DFT results

Crystal, Symmetry, Method, Mean distance from Cu to its 9 nearest neighbours [Å]
orthorhombic Mg2Y4Ni2CuAg, No. 38, PBEsol, 2.929